When the reaction F* + Hf(NEtMe)4 → NEtMe* + HfF(NEtMe)3 (Hf(NEtMe)4 = tetrakis(ethylmethylamido)hafnium) on amorphous HfO2 with 6.7 F per nm² (1.19 nm² cell, gas at 10 Pa) is calculated with transition-state theory on HSE06-D3(BJ)//r2SCAN+rVV10 (remark: r2SCAN+rVV10 missed its lab check on sticking probabilities; a higher saddle may lie on the way; crowded by its periodic images; one patch of a glass that a learned potential made; the slab has a lower form), the kB T² d ln k/dT for the reaction from the adsorbed state at 250 °C is 0.77 eV, the log k (base 10, k in s⁻¹) for the surface reaction from the adsorbed state at 250 °C is 3.9, the lg(k_rev/s⁻¹), T = 250 °C is 7.9 and the log10 of the one-way (forward) rate per site in s⁻¹ at 250 °C, with no reverse reaction is 3.6.

When H2 adsorbed on a full inhibitor layer of HCOOH (bound by HCOOH → CHO2* + ½ H2; 5.6 per nm²) on TiN(100) (clean surface) (1.78 nm² cell) is calculated with transition-state theory on rev-vdW-DF2//r2SCAN+rVV10 (remark: r2SCAN+rVV10 missed its lab check on layers' densities and losses), the log10 of the molecular desorption rate constant in s⁻¹ at 150 °C is 12.8, the log10 of the molecular desorption rate constant in s⁻¹ at 250 °C is 12.8, the log10 of the molecular desorption rate constant in s⁻¹ at 350 °C is 12.8 and the log10 of the molecular desorption rate constant in s⁻¹ at 450 °C is 12.7.